First-principles data

We ran r²SCAN+rVV10 on a surface Hf atom (bonded to 6 O, and to F of the adsorbate; 1.5 Å below the adsorbate-free surface's top heavy atom) beside reacted MoF6 (split into F5MoO (with O from the slab, on Hf) and F (on Hf)) on surface-hydroxylated m-HfO2(001) (7.6 OH_br/nm²) (0.95 nm⁻² coverage) (remark: other products may be lower) and found that its minimum Hf–O bond length is 2.01 Å, its largest bonded Hf–O distance is 2.25 Å and its r(Hf_surf–F_ads) is 2.16 Å.
We ran PBEsol on HSE06 geometries on a pair made of aluminum incorporated on the silicon sublattice and the potassium interstitial in quartz (SiO2) (space group P3_221) (charge +1, spin 1/2, about C1 symmetry, nucleus: Al with 4 O at 1.68 to 1.79 Å, part of the defect, 1.79 Å from the atom with the most spin) (remark: HSE06, which gave the structure, may spread the hole too far) and found that its ²⁷Al CQ is 13.0 MHz and its integrated spin magnetization in the atom's Voronoi volume is -0.008 electrons.